supported Mg_6 cluster on bare RuO₂(110), lowest-energy flat-lying configuration by DFT-PBEsol (remark: the slab's magnetism may be an artefact) => minimum Mg–Mg distance within the cluster 2.80 Å, min. distance to a surface oxygen atom 1.94 Å, net Bader charge of the cluster 8.46 e, net Hirshfeld spin moment of the cluster 0.0 μB, adhesion energy of the cluster to the support, without cluster relaxation energy (positive = attractive) 15.75 eV